r2SCAN+rVV10 run on Mg monomer on Rh(100) (remark: the program warned about an electronic state) finished: closest Rh separation at the energetically most favourable adsorption site = 2.64 Å, height h at the preferred adsorption site, above the top atom of the clean surface = 1.83 Å, q_Bader at the most stable adsorption site = 1.36 e, size of the adatom's Hirshfeld spin moment at its lowest-energy binding site = 0.00 μB